Calculated properties

## tetragonal AgBi(SeO4)2 (I-4)
r2SCAN meta-GGA results
electronic permittivity: 4.60
ionic permittivity: 25.7
refractive index: 2.15
birefringence: 0.036
reflectance below the gap: 0.133
electronic polarisability: 20.1 Å³ per formula unit

## CsTmS2 (R-3m)
HSE06 hybrid DFT results
electronic permittivity: 4.53
refractive index: 2.13
birefringence: 0.097
reflectance below the gap: 0.130
electronic polarisability: 14.3 Å³ per formula unit